Simulation summary

crystal  space group  case  method  remark  result
reaction CH4* → CH3* + H* on Si-terminated PtSi(011) (axes b < a < c) precovered with 3.8 CH3 per nm²  -  slab area 1.58 × 10⁻¹⁴ cm² per cell  optB88-vdW//rev-vdW-DF2  the same calculation in rev-vdW-DF2 missed its lab check on clean surfaces' barriers  activation barrier from the adsorbed reactant 1.54 eV; reverse activation barrier from the separately adsorbed products 2.42 eV; energy of the transition state relative to the gas-phase reactant 1.31 eV; energy of the transition state less that on the clean surface, both relative to the gas 0.13 eV
bare (100) surface of MgO  -  etch step NF3(g) → F (on 1 Mg) + NF2 (on 3 Mg and 1 O), with the surface's O-Mg and Mg-O parted (NF3 breaking its N-F bond), simulation box with 1.41 nm² in-plane area  HSE06-D3(BJ)//r2SCAN+rVV10  not checked against measurements  adsorption energy before reaction (negative if bound) -0.29 eV; reaction energy (from the separated reactants to the product) -0.61 eV
third transition state in the aqueous cleavage of the Zr-O bond of ZrF3-OSi(OH)3 (a cluster model of a silicate of Zr) by HCl  -  3 further explicit waters, etchant at 1 mol/L, its parts already together, a path on which the metal first binds the new group; at this point: Zr-O breaks  ωB97M-V/SMD//B3LYP-D4  -  Zr-O Wiberg bond order (bond to the leaving group) 0.14; intrinsic atomic orbital charge on the central Zr 1.77 e; intrinsic atomic orbital charge on the leaving O -0.87 e
C-type Y2O3  -  (V_O–H_i) defect complex, q = +1  r²SCAN  the H fills the vacancy  Bader charge of Y (one atom 2.3 Å from the defect's centre) 2.16 e; Bader charge of Y (mean over 3 atoms 2.4 Å from the defect's centre) 2.17 e; Bader charge of O (one atom 2.8 Å from the defect's centre) -1.47 e; Bader charge of O (mean over 3 atoms 2.9 Å from the defect's centre) -1.47 e; Bader charge of O (one atom 3.1 Å from the defect's centre) -1.47 e; Bader charge of O (one atom 3.4 Å from the defect's centre) -1.47 e
uncovered (110) face of molybdenum  -  intact adsorbed CF2, adsorption density 0.89 nm⁻²  r2SCAN on r2SCAN+rVV10 geometries  at best metastable, as a reacted form is lower  work function with the adsorbate 4.70 eV
SnS-type monolayer of SnSiSe2 (Si and Se above, Sn and Se below)  -  relaxed from a polar initial structure  HSE06 on r2SCAN+rVV10 geometries  not checked against measurements; another form is lower than the polar one  computed band gap 1.35 eV
bixbyite In2O3  -  (Mo_In–O_i) defect complex, charge +1, C1 symmetry, local vibrational mode: the 5th highest of 6, mostly of atoms other than the defect's O  r²SCAN  its lab check passed, but had no case like this; may lie within the host's longitudinal optical band  isotope shift of the harmonic wavenumber (¹⁸O in place of ¹⁶O at the defect's O) -2.8 cm-1
splitting of the silicon model compound Si(SiH3)F2-SiH3 at the Si-Si bond by the HF2⁻ anion in water  -  1 M etchant, no further explicit water, associative path  LC-ωPBE-D3(BJ)/SMD//B3LYP-D4  this method missed its lab check; no saddle was found, so a constrained structure stands in for it; in ωB97M-V/SMD it lies below a neighboring minimum, so is no barrier from that side; with so few waters the separated reactants lie too high, so the etchant seems too reactive  Gibbs energy of the first transition state relative to the separated reactants (Si-F forms, 25 °C) 24.0 kJ/mol
2H-WSe2 (space group P63/mmc) doped with 2.0×10²¹ cm⁻³ chlorine occupying 6.25% of the selenium sites  -  layered bulk, neutral dopants in a periodic supercell, undoped r2SCAN+rVV10 lattice parameters, without SOC  HSE06 on r2SCAN+rVV10 geometries  not checked against measurements  spectral weight kept by the unfolded band (at the Fermi surface) 64 %; share of the band on Cl (at the Fermi surface) 3.1 %; share of the band on the replaced atom before doping (at the Fermi surface) 2.3 %
bare r-TiO2(110) (rutile phase)  -  surface O atom (bonded to H and 2 Ti; level with the adsorbate-free surface's top heavy atom) beside reacted acetic acid (split into C2H3O2 (on Ti) and H (on O)), adsorption density 0.87 nm⁻²  PBEsol ΔSCF on r2SCAN+rVV10 geometries  other products may be lower  core-level O 1s binding energy (from the vacuum level of the adsorbate-free surface, calibrated to one measured line) 537.27 eV; core-level O 1s binding-energy shift (relative to the substrate's own line) 1.16 eV
Si–O bond-breaking step in the wet etching of SiO2 (modeled by the Si(OH)F2-OSi(OH)3 cluster) by aqueous HO2⁻ with retention of the etchant's O–O bond  -  3 additional explicit H₂O, etchant at 1 mol L⁻¹, associative reaction path  PBE0-D3(BJ)/SMD//B3LYP-D4  this method missed its lab check; in ωB97M-V/SMD it lies below a neighboring minimum, so is no barrier from that side  Gibbs energy of the fourth transition state relative to the separated reactants (Si-O breaks, 25 °C) 9.8 kJ/mol
4H-SiC  -  (Ga_Si–S_C) defect complex, 4H polytype, charge 0, spin 1/2, on the hexagonal site of C and the hexagonal site of Si, about C1 symmetry, nucleus: C with 4 Si at 1.87 to 1.90 Å, 4.52 Å from the atom with the most spin  HSE  may not be the lowest state of this charge; the cell is far too small for this state; sensitive to the k-mesh; rough, as it's sensitive to the k-mesh  isotropic ¹³C hyperfine coupling a 35.7 MHz; axial ¹³C hyperfine coupling b (A∥ = a + 2b) 0.61 MHz
Ir(111)-(2×2) with 0.25 ML of O in fcc sites  -  Cl atom (bonded to Ta, and to Ir of the surface; one of 2 alike) of intact adsorbed TaCl5, adsorption density 0.98 nm⁻²  RPBE ΔSCF on r2SCAN+rVV10 geometries  not checked against measurements; at best metastable, as a reacted form is lower; a bond of the surface opens  core-level Cl 2p3/2 binding-energy shift (relative to Cl bonded to Ta in gaseous TaCl5, a mean over 5 such atoms, after adding the adsorbate-free surface's work function) -2.43 eV
ordered Hf0.5Zr0.5O2  Cmmm, orthorhombic  Sr_Hf  HSE  a further charge may be stable  highest stable charge 1 e; lowest stable charge -2 e
gaseous GeMe2F  -  name: fluorodimethylgermanium  G0W0@ωB97X-D3(BJ)//ωB97X-D3(BJ)  not checked against measurements  binding energy of occupied level 13 (counted from the highest, with levels of like energy grouped) 22.6 eV; binding energy of occupied level 14 (counted from the highest, with levels of like energy grouped) 23.2 eV; binding energy of occupied level 15 (counted from the highest, with levels of like energy grouped) 35.0 eV
h-BN  P6_3/mmc, hexagonal  (Mg_B–N_B) defect complex, at the measured lattice, charge +2, spin 1/2, about C1 symmetry, nucleus: B with 3 N at 1.43 to 1.46 Å, 1.43 Å from the atom with the most spin  PBEsol on HSE06 geometries  -  isotropic ¹¹B hyperfine coupling a -8.73 MHz; axial ¹¹B hyperfine coupling b (A∥ = a + 2b) 4.32 MHz; quadrupole coupling eQVzz/h of ¹¹B 3.39 MHz; net spin on the atom (in its Voronoi cell) 0.011 electrons
gas-phase abstraction Rh(EtCp)(cod) + OH → Rh(cyclo[C(CH2CH2)CHCHCHCH])(cod) + H2O  -  cod: 1,5-cyclooctadiene  ωB97M-V//ωB97X-D3(BJ)  -  Eckart tunneling factor at the highest transition state (100 °C) 1.3; Eckart tunneling factor at the highest transition state (200 °C) 1.2; Eckart tunneling factor at the highest transition state (300 °C) 1.1; Eckart tunneling factor at the highest transition state (400 °C) 1.1
a-InGaZnO4 (6.9 OH/nm²)  -  surface O atom (bonded to Ga, and to Si of the adsorbate; 0.9 Å below the adsorbate-free surface's top heavy atom) beside the adsorbed product of the step O-Si(OEt)3* + H2O → O-Si(OH)(OEt)2* + EtOH (earlier: Si(OEt)4 binds at O-H and loses OEt as EtOH), adsorption density 0.86 nm⁻²  r2SCAN+rVV10  one small patch, and a learned potential made the glass; the surface is metastable, as it has a lower form; the product may have lower forms  bond length O-Ga 1.79 Å; bond length O-Si (to the adsorbate) 1.60 Å
gallium arsenide (GaAs)  -  (Mg_Ga–V_As) defect complex, energetically preferred configuration in each charge state  HSE  the spin is unsure  lowest principal value of the elastic dipole (positive if it expands the crystal) (charge -2, Fermi level at the valence band top) -14.7 eV; middle principal value of the elastic dipole (positive if it expands the crystal) (charge -2, Fermi level at the valence band top) -11.9 eV; highest principal value of the elastic dipole (positive if it expands the crystal) (charge -2, Fermi level at the valence band top) 0.1 eV
β-Ga2O3  -  (Si_Ga–Zn_Ga) defect complex, charge 0, at a 4-fold site of Ga, C1 symmetry, atom: the defect's Si, with 4 O as neighbours  r²SCAN  -  single-atom (Einstein) wavenumber (stiffest axis, with all other atoms held) 672 cm-1; single-atom (Einstein) wavenumber (middle axis, with all other atoms held) 627 cm-1; single-atom (Einstein) wavenumber (softest axis, with all other atoms held) 600 cm-1
amorphous multicomponent oxide with In, Ga and Zn cations in a mole ratio of 1:1:2  -  O atom (bonded to 1 In, 1 Ga and 1 Zn; 2.86 Å from the defect) at an O vacancy holding one H (charge -1; as H on metal; the missing O was bonded to 1 In, 1 Ga and 2 Zn; nearest metals In at 2.0 Å, Zn at 2.0 Å, Zn at 2.1 Å, Ga at 2.2 Å and Zn at 3.4 Å)  r²SCAN  not checked against measurements; a learned potential made the glass; metals trap two of the electrons, and in HSE06 such forms are almost never as stable as charge +1; without the cell's charged background, about 0.2 eV higher per unit of positive charge; with the core hole its sign may differ  initial-state O 1s binding-energy shift (relative to its element's mean in the defect-free film) -0.26 eV; initial-state O 1s binding-energy shift (relative to the same atom without the defect) -0.41 eV
gallium nitride (GaN)  -  (Li_Ga–P_N) defect complex, charge +1, spin 1/2, about C1 symmetry, nucleus: Ga with 3 N at 1.92 to 1.95 Å and 1 P at 2.33 Å, 2.33 Å from the atom with the most spin, mean of 2 alike  HSE  this charge is never the stable one; the isotropic part lacks core polarization  principal ⁶⁹Ga hyperfine value (smallest in size) -2.28 MHz; principal ⁶⁹Ga hyperfine value (middle in size) -3.04 MHz; principal ⁶⁹Ga hyperfine value (largest in size) 32.5 MHz
α-quartz SiO2  P3221  Hf on Si's site next to Sn on Si's site, charge -1, spin 1/2, about C1 symmetry  HSE  a lower, rearranged state exists  net spin on all the Hf atoms 0.00 electrons; net spin on all the O atoms 0.53 electrons; net spin on all the Si atoms 0.01 electrons; net spin on all the Sn atoms 0.46 electrons
a free-standing (112) film of 8 cation layers cut from tetragonal (P42/nmc) HfO2  -  indexed on a 3.6 × 3.6 × 5.2 Å cell, with 2 H2O taken up on each face per 36 Å² cell  one-shot HSE06 on r2SCAN+rVV10 orbitals and geometries  the same calculation in r2SCAN+rVV10 missed its lab check; the bare film is only metastable; it may have no barrier to the lower form; only metastable  energy change from the bare film (per H2O taken up, negative if favorable) -1.857 eV